First-principles data

According to r²SCAN, gallium arsenide (GaAs) in F-43m, no. 216 ((110) equi-biaxial tensile straining with free Poisson relaxation perpendicular to the plane) has a strain energy (at 0.8% biaxial strain) of 1.4 meV/atom, a strain energy (at 2% biaxial strain) of 8.9 meV/atom, a strain energy (at 4% biaxial strain) of 34.3 meV/atom, a strain energy (at 6% biaxial strain) of 74.0 meV/atom, a strain energy (at 8% biaxial strain) of 126.1 meV/atom and a strain energy (at 10% biaxial strain) of 188.0 meV/atom.
At the r²SCAN level, carbon (C) in Fd-3m, no. 227 (stretched along [211], otherwise unconstrained) shows a strain energy (at 1% tensile strain) of 2.0 meV/atom, a strain energy (at 2.5% tensile strain) of 12.3 meV/atom, a strain energy (at 5% tensile strain) of 47.2 meV/atom, a strain energy (at 7.5% tensile strain) of 100.5 meV/atom, a strain energy (at 10% tensile strain) of 168.3 meV/atom and a strain energy (at 12.5% tensile strain) of 245.8 meV/atom.